Task: estimate the DD-PBE0 on HSE06 geometries result for Al on Zr's site next to a vacancy of O in monoclinic ZrO2 (space group P21/c) (charge +2, spin 1/2, on the O site with 3 Zr at a mean 2.09 Å, about C1 symmetry, nucleus: Zr with 7 O at 2.04 to 2.28 Å, 4.73 Å from the atom with the most spin) (remark: the isotropic part lacks core polarization).
Answer: axial ⁹¹Zr hyperfine coupling b (A∥ = a + 2b) -1.20 MHz

Q: What does DD-PBE0 on HSE06 geometries give for the complex formed by silicon incorporated on the hafnium sublattice and lanthanum incorporated on the hafnium sublattice (Si_Hf–La_Hf) in Hf1 O4 Zr1 (space group No. 7) (polar orthorhombic phase, Hf and Zr in alternate (001) planes, charge 0, spin 1/2, about C1 symmetry, nucleus: Zr with 7 O at 2.06 to 2.33 Å, 2.17 Å from the atom with the most spin) (remark: a lower, rearranged state exists; the isotropic part lacks core polarization)?
A: The axial ⁹¹Zr hyperfine coupling b (A∥ = a + 2b) is -2.84 MHz.

Task: estimate the DD-PBE0 on HSE06 geometries result for nitrogen incorporated on the oxygen sublattice (N_O) in O4 Si1 Zr1 (space group No. 141) (charge +3, spin 1, about C1 symmetry, nucleus: Zr with 8 O at 2.02 to 2.71 Å, 3.68 Å from the atom with the most spin) (remark: this charge is never the stable one; a lower, rearranged state exists; the isotropic part lacks core polarization).
Answer: axial ⁹¹Zr hyperfine coupling b (A∥ = a + 2b) -0.57 MHz

Q: What does r2SCAN on HSE06 geometries give for the complex formed by zirconium incorporated on the aluminum sublattice and titanium incorporated on the aluminum sublattice (Zr_Al–Ti_Al) in Al1 N1 (charge +1, spin 1/2, about Cs symmetry, nucleus: Zr with 5 N at 2.03 to 2.87 Å, part of the defect, 3.12 Å from the atom with the most spin) (remark: hardly checked against measurements for such a metal; the isotropic part lacks core polarization; in a test radical the isotropic part was over 25% off the all-electron value)?
A: The axial ⁹¹Zr hyperfine coupling b (A∥ = a + 2b) is -2.26 MHz.

Task: estimate the PBEsol on HSE06 geometries result for the complex formed by zirconium incorporated on the hafnium sublattice and tungsten incorporated on the hafnium sublattice (Zr_Hf–W_Hf) in monoclinic HfO2 (space group No. 14) (charge +1, spin 1/2, about C1 symmetry, nucleus: Zr with 7 O at 2.04 to 2.29 Å, part of the defect, 3.45 Å from the atom with the most spin) (remark: hardly checked against measurements for such a metal; the isotropic part lacks core polarization).
Answer: axial ⁹¹Zr hyperfine coupling b (A∥ = a + 2b) -0.21 MHz